DFT results

## CsYS2 in P63/mmc
DFT (PBEsol) results
softest optical mode frequency at q = 0 (negative if unstable): 45.81 cm⁻¹

## Al3PAs2 in Imm2, #44, +1.5% biaxial strain parallel to (001)
DFT (r2SCAN) results
softest optical mode frequency at q = 0 (negative if unstable): 106.9 cm⁻¹
direction-averaged lattice contribution to the thermal conductivity at room temperature: 53.60 W/mK
average lattice thermal conductivity of the isotopically pure crystal at room temperature: 53.60 W/mK

## BeCdSe2 in Pmn21
hybrid DFT (HSE06) results
softest optical mode frequency at q = 0 (negative if unstable): 42.70 cm⁻¹

## SrCu5 in F-43m, #216, with the lattice vectors of SrAu5
hybrid DFT (HSE06) results
softest optical mode frequency at q = 0 (negative if unstable): -44.93 cm⁻¹

## SrMgHfPt2 in I-4m2
hybrid DFT (HSE06) results
softest optical mode frequency at q = 0 (negative if unstable): 93.71 cm⁻¹

## La2FeAlO6 in I4/m, +1.5% biaxial strain in the (001) plane
DFT (PBEsol) results
remark: not the ground state
softest optical mode frequency at q = 0 (negative if unstable): -92.89 cm⁻¹

## Ag2CdSiSe3Te in Cm, -1.5% biaxial strain in the (100) plane
hybrid DFT (HSE06) results
softest optical mode frequency at q = 0 (negative if unstable): 31.40 cm⁻¹

## HfCuZn6 in P4/mmm, #123
DFT (PBEsol) results
softest optical mode frequency at q = 0 (negative if unstable): 48.83 cm⁻¹

## ordered Hg0.4Zn0.6S0.4Te0.6 in R3m, #160
Stillinger-Weber (force field) results
softest optical mode frequency at q = 0 (negative if unstable): 28.80 cm⁻¹

## MnV2O4 in Fd-3m, #227, with the lattice vectors of ZnV2O4
PET-OMat-S (machine-learned potential) results
softest optical mode frequency at q = 0 (negative if unstable): 160.5 cm⁻¹

## HfWCu in P4/nmm, #129
PET-MAD-S 1.6 (machine-learned potential) results
softest optical mode frequency at q = 0 (negative if unstable): 75.29 cm⁻¹

## RbIO3 in R3m, #160
DFT (r2SCAN) results
softest optical mode frequency at q = 0 (negative if unstable): 80.60 cm⁻¹

## GeBiTe2Se in C2, #5
BEEF-vdW results
softest optical mode frequency at q = 0 (negative if unstable): 22.25 cm⁻¹

## Ti2AgCuGa2 in P-6m2, at 12 GPa
DFT (PBEsol) results
softest optical mode frequency at q = 0 (negative if unstable): 82.01 cm⁻¹

## ZrCoPtZn in F-43m, #216
hybrid DFT (HSE06) results
softest optical mode frequency at q = 0 (negative if unstable): 134.7 cm⁻¹

## K2CaCdBiSb in I212121, #24
DFT (PBEsol) results
softest optical mode frequency at q = 0 (negative if unstable): 47.36 cm⁻¹

## 4H-ZnS, [1-100], [11-20] shear strain component = +6.75%
r2SCAN+D3(BJ) results
softest optical mode frequency at q = 0 (negative if unstable): 54.07 cm⁻¹
direction-averaged optical dielectric constant: 5.440
mean long-wavelength refractive index: 2.332
experiment: unstrained ZnS (phase not stated): refractive index = 2.26 (at 3000 nm); unstrained ZnS (zincblende, F-43m): electronic permittivity = 5.14

## ZnLaPt2Al2 in P-3m1, #164
DFT (PBEsol) results
softest optical mode frequency at q = 0 (negative if unstable): 62.78 cm⁻¹

## CdRhNiSn in F-43m, #216
hybrid DFT (HSE06) results
softest optical mode frequency at q = 0 (negative if unstable): 112.0 cm⁻¹

## ordered ScAl0.25Ga0.75 in Cm, #8, under an applied pressure of 10 GPa
DFT (PBEsol) results
softest optical mode frequency at q = 0 (negative if unstable): -32.45 cm⁻¹

## MgScSi2 in P4/mmm, #123, with the lattice vectors of MgScGe2
MACE-MPA-0 (machine-learned potential) results
softest optical mode frequency at q = 0 (negative if unstable): 65.42 cm⁻¹

## L12 FePt3 in Pm-3m, #221, -0.8% biaxial strain parallel to (001)
DFT (PBEsol) results
remark: not the ground state
softest optical mode frequency at q = 0 (negative if unstable): 106.2 cm⁻¹

## Na2PbSb2 in Ibam, #72
DFT (PBEsol) results
softest optical mode frequency at q = 0 (negative if unstable): 14.74 cm⁻¹

## Co2ZnGe2 in P-3m1, #164
SevenNet-l3i5 (machine-learned potential) results
softest optical mode frequency at q = 0 (negative if unstable): 117.1 cm⁻¹